Q: What does r2SCAN meta-GGA give for the Ca-Ni-Sn compound Ca₂Ni₂Sn (Immm)?
A: The ΔHf is -0.36 eV per atom.

Task: estimate the r2SCAN meta-GGA result for the V-Pd-Au compound VPd₂Au₂ (I4/mmm).
Answer: imaginary part of the interband dielectric function at 0.5 eV 120, imaginary part of the interband dielectric function at 0.75 eV 59, imaginary part of the interband dielectric function at 1 eV 39, imaginary part of the interband dielectric function at 1.25 eV 32, imaginary part of the interband dielectric function at 1.5 eV 27 and imaginary part of the interband dielectric function at 2 eV 22

Task: estimate the HSE06 hybrid DFT result for Cu₃TaTeSe₂S (Cm).
Answer: calculated direct gap Eg^dir 2.81 eV, calculated band gap including spin-orbit coupling 2.12 eV and calculated Eg^dir (with SOC) 2.79 eV

Q: What does r2SCAN+rVV10 give for the La-Y-Bi compound La₃YBi₄ (Cmmm)?
A: The second-order elastic constant C11 is 94.4 GPa, the second-order elastic constant C12 is 15.1 GPa, the second-order elastic constant C13 is 53.7 GPa, the second-order elastic constant C22 is 134 GPa, the second-order elastic constant C23 is 15.0 GPa and the second-order elastic constant C33 is 94.7 GPa.

Task: estimate the r2SCAN meta-GGA result for the 155Gd Mössbauer spectrum of La13Gd3O24 (C2).
Answer: average Mössbauer isomer shift (IS) referenced to a source in a matrix of SmPd₃ 0.52 mm/s

Task: estimate the r2SCAN shifted to the HSE06 gap result for ordered Mg₀.₅Hg₀.₅S (Pmc2₁).
Answer: calculated absorption threshold measured from the band-gap energy 0.08 eV, energy at which direct absorption first reaches 10 per micrometre 3.29 eV, α_dir(589 nm) 0.00 per μm and limiting efficiency of a 0.5-micrometre-thick solar cell based on the direct absorption spectrum 17.0 %

Q: What does r2SCAN+rVV10 give for C₂H₈AsNO₃ (P2₁)?
A: The electron DOS effective mass is 2.4 m0, the NC (300 K) is 9.5e+19 per cm³, the spacing of the two lowest CBs is 0.00 eV, the hole eff. mass is 3.9 m0, the hole density-of-states effective mass is 5.1 m0 and the effective density of states at the valence band edge at 300 K is 2.9e+20 per cm³.

Q: What does r2SCAN+rVV10 give for the Ca-Sn-Bi compound Ca₂SnBi (P4/mmm)?
A: The imaginary part of the interband dielectric function at 0.5 eV is 21, the imaginary part of the interband dielectric function at 0.75 eV is 15, the imaginary part of the interband dielectric function at 1 eV is 6.2, the imaginary part of the interband dielectric function at 1.25 eV is 3.6, the imaginary part of the interband dielectric function at 1.5 eV is 4.4 and the imaginary part of the interband dielectric function at 2 eV is 5.0.

Q: What does r2SCAN meta-GGA give for SrIrO₃ (strontium iridium oxide) (P1̄)?
A: The Ir 5d electron count per atom (filled states) is 6.7, the centroid of the occupied Ir 5d PDOS (EF = 0) is -3.84 eV, the O 2p electron count per atom (filled states) is 5.0 and the centroid of the occupied O 2p PDOS (EF = 0) is -4.37 eV.

Task: estimate the r2SCAN + spin-orbit coupling result for Ra3ZnNb2O9 (P-3m1).
Answer: VB spin splitting 0.00 meV, linear spin-splitting coefficient for holes 0.00 eV Å, CB spin splitting 0.00 meV and SOC-induced spin-splitting parameter α (conduction band) 0.00 eV Å

Task: estimate the r2SCAN meta-GGA result for the Sc-Mg-Zr compound Sc₄Mg₅Zr₄ (I4/m).
Answer: saturation magnetic polarisation Js 0.13 T and P(EF) 12 %

Task: estimate the r2SCAN meta-GGA result for Ca2Cu3P4 (Ibam).
Answer: K0 86 GPa